Simulation summary

r2SCAN+rVV10 on rev-vdW-DF2 geometries gives an ordered monolayer of the thiol C2H6S (R-SH → RS* + ½ H2, R = ethyl) on clean Ag(111) (2-molecule cell, 3.97 molecules/nm²) (remark: this kind of calculation missed its lab check; without the metal adatoms that real thiolates bind; such changes were mostly too negative) a work function shift ΔΦ on coating of -0.53 eV. r2SCAN+rVV10 on rev-vdW-DF2 geometries gives an ordered monolayer of the phosphonic acid C6H7O3P (R-PO(OH)2 → RPO3H* + H*, R = phenyl, H* on a surface anion) on bare monoclinic HfO2(-111) (2.29 molecules per nm², 1 per cell) (remark: this kind of calculation missed its lab check; such changes were mostly too negative; protons moved, so the layer isn't quite the equation's product) a surface-dipole contribution to the work function change on coating (vacuum-level step, no band bending) of -1.38 eV.